Computed values

ωB97M-V//ωB97X-D3(BJ) run on the gas-phase dissociation SiFCl2I → SiCl2I + F (remark: not checked against measurements) finished: bond dissociation energy at 0 K = 6.48 eV
r2SCAN+rVV10 run on Si(111), with one H on each top Si atom, etch step (*Si)GeH2Cl + HF(g) → *SiH + GeH2ClF(g) (HF breaking the last Ge-Si back bond), 1.15 nm² cell (remark: its k-points omit Γ, so the gap may be too wide) finished: highest occupied level of the slab (before the step, relative to vacuum) = -5.34 eV, lowest unoccupied level of the slab (before the step, relative to vacuum) = -3.91 eV, highest occupied level of the slab (after the step, with any gaseous product gone, relative to vacuum) = -5.05 eV
r2SCAN-D4//ωB97X-D3(BJ) run on dissociative electron attachment to gas-phase Ga(CF₃) giving Ga⁻ + CF₃ (remark: not checked against measurements; an atom's spin-orbit lowering may be too small) finished: thermochemical threshold energy at 0 K = 2.16 eV
r2SCAN run on ZrO₂ with the monoclinic P21/c structure, Ca acceptors on 9.38% of the cation sublattice, O-site vacancies (4.69%) providing charge compensation, zero stress, one Zr₂₉Ca₃O₆₁ special quasirandom structure (SQS) (remark: not checked against measurements) finished: shortest edge of the pseudocubic cell = 5.192 Å, middle edge of the pseudocubic cell = 5.212 Å, longest edge of the pseudocubic cell = 5.349 Å
rev-vdW-DF2 on r2SCAN+rVV10 geometries run on organosilicate glass (SiCOH) with two methyl groups to three Si (modelled as Si27C18O45H54), reaction Si-O + H2 → Si-H + H-O of one molecule with one Si-O bond, at the bond with the lowest transition state found (remark: barely checked against measurements; the glass is a bond-switching model; probably about 0.2 eV too low, to judge by coupled cluster on molecules) finished: activation barrier (from the molecule's lowest state beside the bond) = 2.28 eV
HSE06-D3//r2SCAN+rVV10 run on imidazole adsorbed on Si0.5Ge0.5(100)-(2×1), with one H on each dimer atom, coverage 0.82 per nm², intact (remark: not checked against measurements; one random arrangement of the alloy) finished: adsorption energy (negative if bound) = -0.40 eV
HSE06 ΔSCF on r2SCAN+rVV10 geometries run on gaseous (diethylamino)silane (SiH3(NEt2)), Si atom (bonded to 3 H and N), single molecule in vacuum finished: core-level Si 2p3/2 binding energy (from the vacuum level, calibrated to one measured line) = 106.57 eV, core-level Si 2p3/2 binding-energy shift (relative to Si bonded to 4 H in gaseous SiH4) = -0.53 eV
r2SCAN run on melt-quenched amorphous InGaZnO₄ (quench rate 3 K/ps), O atom (neighbours Zn at 2.03 Å (which has 4 O), In at 2.14 Å (5 O), In at 2.16 Å (5 O), In at 2.20 Å (6 O)), defect-free, melt-quenched sample 2 (remark: not checked against measurements; a learned potential made the glass) finished: initial-state O 1s binding-energy shift (relative to its element's mean in the defect-free film) = 0.70 eV
LDA run on (La, Al) co-substituted perovskite SrTiO₃ (4 La on Sr sites and 4 Al on Ti sites per 8 formula units), one quasi-random cell, stress-free, space group Cc, pseudocubic axes a ≤ b ≤ c, single domain at 0 K and fixed strain (remark: the same calculation in r2SCAN+rVV10 missed its lab check; omits the quantum motion that keeps real SrTiO3 non-polar) finished: mean static permittivity = 41.0, static permittivity along a = 41.1, static permittivity along b = 40.9, static permittivity along c = 40.9
HSE06-D3(BJ)//r2SCAN+rVV10 run on H-covered GaN(0001) with a 2×2 N-adatom reconstruction, neutral In atom on Ga's site, 1.05 nm² surface cell (remark: r2SCAN+rVV10 missed its lab check) finished: segregation energy from the fifth atomic layer to the top atomic layer (a covered site) (negative if favourable) = -0.19 eV, segregation energy from the fifth atomic layer to the top atomic layer (a site that bears an adatom) (negative if favourable) = -0.67 eV, segregation energy from the fifth atomic layer to the third atomic layer (negative if favourable) = -0.69 eV
LDA run on midpoint geometry between the AbA-BcB and AbA-CaC stacking orders of R-type bilayer WSe₂, biaxial strain of +1%, stacking sequence read from the bottom up, capital letters denote anions (remark: not checked against measurements) finished: energy relative to AbA BcB stacking = 19.53 meV per unit cell, interlayer spacing between the facing atomic planes = 3.200 Å
transition-state theory on RPBE with r2SCAN+rVV10's prefactor run on Mo monomer on a monolayer of Pt strained pseudomorphically to Ru(0001) (remark: not checked against measurements; the added element's arrangement is assumed) finished: rate per path of hopping in the easiest direction (25 °C) = 8.1e+09 s⁻¹, rate per path of hopping in the easiest direction (100 °C) = 2.4e+10 s⁻¹, rate per path of hopping in the easiest direction (250 °C) = 8.4e+10 s⁻¹
B3LYP-D4/C-PCM run on first transition state in the aqueous cleavage of the Si-O bond of SiH(SiH3)2-OH (a cluster model of silicon) by HF, 3 further explicit waters, etchant at 1 mol/L, associative path; at this point: Si-F forms and 2 H transfers finished: Si-O distance (bond to the leaving group) = 1.770 Å, magnitude of the imaginary frequency = 431 cm-1, Si-F distance (forming bond) = 2.067 Å, angle between the forming bond and the bond to the leaving group = 172 degrees
HISS run on c-In₂O₃, (Hᵢ + V_O) complex, total magnetic moment 0 μB for q = +3 and 1 μB for q = +2 (remark: one charge is never the lowest (negative U); the pair isn't bound at some charges) finished: mass-weighted displacement ΔQ between the charge states (+3/+2) = 2.67 amu^½ Å, largest displacement of an atom between the charge states (+3/+2) = 0.13 Å
r2SCAN+rVV10 run on OH-terminated amorphous HfO₂ (6.7 OH nm⁻²), reaction [CH3S]* + Hf(NMe2)4 → NMe2* + [CH3S]Hf(NMe2)3 (Hf(NMe2)4 = tetrakis(dimethylamido)hafnium) at a full inhibitor layer of methanethiol (bound by MeSH + OH* → CH3S* + H2O; 3.3 per nm²), 1.19 nm² supercell (remark: not checked against measurements; from a constrained structure, not a true saddle; one patch of a glass that a learned potential made; the products lie above the transition state) finished: transition-state energy (relative to the separated reactants) = -0.41 eV
a mean-field microkinetic model on r2SCAN+rVV10//rev-vdW-DF2 (worse than guessing on published processes) run on thermal ALD of NiSi2 on Si-terminated NiSi2(111) from NiCp2, then Si2Cl6, then H2, doses: 10 Pa for 2 s then 100 Pa for 10 s then 100 Pa for 10 s, with 5 s purges (remark: this model missed its lab check; growth from the precursor alone may be false; the model has no sink for the precursor's carbon, so any that stays limits growth; saturation is unsure, as dense layers rebuild the surface; no growth of NiSi2, with solid C favoured; that may be false, as this functional puts deposition too far uphill; not yet steady) finished: net Ni growth per cycle (300 °C) = 0.019 atoms/nm², net Si growth per cycle (300 °C) = 0.00 atoms/nm²
rev-vdW-DF2//r2SCAN+rVV10 run on non-crystalline ZrF₄, reaction Zr* + F* + CH4(g) → Zr(CH3)* + HF(g) at a top Zr atom (originally bonded to 6 F), 1.39 nm² surface cell (remark: not checked against measurements; one site of one small amorphous model) finished: reaction energy of the ligand's uptake = 2.44 eV
ωB97M-V//ωB97X-D3(BJ) run on cleavage of the GeCl₂Br–Br bond in gas-phase GeCl₂Br₂ (remark: not checked against measurements) finished: bond dissociation energy at 0 K = 3.05 eV
B2GP-PLYP-D3(BJ)//ωB97X-D3(BJ) run on gas-phase dissociation SnCl2(OiPr) → SnCl(OiPr) + Cl (remark: not checked against measurements) finished: bond dissociation energy at 0 K = 1.70 eV
PBEsol run on 4H-SiC, F_C, 4H polytype, hexagonal C site, charge state +1, F relaxed off-center (remark: from a small supercell, whose images affect the defect strongly; rough, as an atom is too loosely held to be harmonic) finished: stretching force constant between F and Si (the nearest Si among the neighbors of F and of its starting site) = 5.9 eV/Å², stretching force constant between F and Si (the 2nd nearest Si among the neighbors of F and of its starting site) = 0.2 eV/Å², stretching force constant between F and Si (the 3rd to 4th nearest Si among the neighbors of F and of its starting site) = 2.0 eV/Å², stretching force constant between F and C (the nearest C among the neighbors of F and of its starting site) = 4.1 eV/Å²
r2SCAN run on random bcc Mo0.833Re0.167 alloy finished: mean Bader charge of Mo = 0.13 e, mean Bader charge of Re = -0.67 e
HSE06+D3(BJ) run on regular Sn-Al bond with added H near the interface of amorphous Al2O3 on SnO(001), z = 0.7 Å into SnO, with z = 0 at interface 1 (remark: one site in one model; the passivant doesn't stay bonded at the defect; the defect moves or rebonds away from this site) finished: net spin moment (charge state -1) = 0.00 μB, length of the H atom's shortest bond, to Sn (charge state -1) = 1.848 Å, intrinsic atomic orbital (IAO) charge of the H atom (charge state -1) = -0.24 e
ωB97M-V//ωB97X-D3(BJ) run on gas-phase dissociative ionization e⁻ + Ni(OH)(acac) → Ni(OH) + acac⁺ (rearranged) + 2 e⁻, acac: acetylacetonato (remark: not checked against measurements) finished: thermochemical threshold energy at 0 K = 12.42 eV
r2SCAN run on indium zinc oxide (amorphous, 1 In per 1 Zn), O atom (bonded to 2 In and 2 Zn; 3.98 Å from the defect) at an O vacancy holding one H (charge +1; as H on metal; the missing O was bonded to 3 In and 1 Zn; nearest metals Zn at 1.9 Å, In at 2.2 Å, In at 2.6 Å, In at 2.7 Å and Zn at 2.7 Å) (remark: not checked against measurements; a learned potential made the glass; without the cell's charged background, about 0.2 eV higher per unit of positive charge; with the core hole its sign may differ) finished: initial-state O 1s binding-energy shift (relative to its element's mean in the defect-free film) = -0.12 eV, initial-state O 1s binding-energy shift (relative to the same atom without the defect) = 0.02 eV